With HSE06, we obtain for a (101) slab of α-BiTaO₄ (terminated by Bi over O, from the bulk band edges) a CBM depth below vacuum of 2.00 eV.
Calculations on a (100) slab of C₁₂H₈FeN₁₀ [#12] (terminated by H over H, C, C, CH, N and C, from the bulk band edges) with HSE06 yield a CBM depth below vacuum of 1.25 eV.
Calculations on a (001) slab of LiSr₂Al(CN₂)₄ [#15] (terminated by a half-occupied layer of N over C, from the bulk band edges) with HSE06 yield a CBM depth below vacuum of 1.37 eV.
With r2SCAN, we obtain for a (110) slab of CuZn₂GaS₄ [#121] (terminated by CuGaS₂ over Zn₂S₂, from the bulk band edges) a CBM depth below vacuum of 3.81 eV.